First-principles data

| Compound | Symmetry | System | Theory | Remark | Result |
|---|---|---|---|---|---|
| BaCuLaS3 | Pnma | - | r2SCAN+SOC | The undoped crystal's own electrons and holes change the coefficient by 10 μV/K or more up to 10¹⁸ per cm³ at 900 K, and the second set's often at heavier doping and lower temperature too. Those values hang on the gap, and on giving electrons and holes the same relaxation time. r2SCAN usually makes a gap too narrow | undoped Seebeck coefficient with scattering by density of states (600 K) -1016 μV/K |
| O10Sn2Ti3 | Cmm2 | conduction electrons | HSE06+SOC | - | highest power factor over relaxation time (with a coefficient of at least 100 microvolt per K, 600 K) 11 ×10¹⁰ W/(m K² s) |
| IrPt2Zn5 | I4/mmm | - | r²SCAN | - | field gradient Vzz (Ir) -10.4 ×10²¹ V/m²; field gradient's asymmetry (Ir) 0.00; quadrupole coupling size (Ir) 205 MHz; highest NQR line (Ir) 102 MHz; field gradient Vzz (Pt) -7.21 ×10²¹ V/m²; field gradient's asymmetry (Pt) 0.00 |
| Se4Sn3Sr | Pm | - | r2SCAN+rVV10 | - | rms displacement at 298 K (Sr, a) 0.105 Å; rms displacement at 298 K (Sr, b) 0.100 Å; rms displacement at 298 K (Sr, c) 0.131 Å; rms displacement at 298 K (Sn, a) 0.136 Å; rms displacement at 298 K (Sn, b) 0.125 Å; rms displacement at 298 K (Sn, c) 0.155 Å |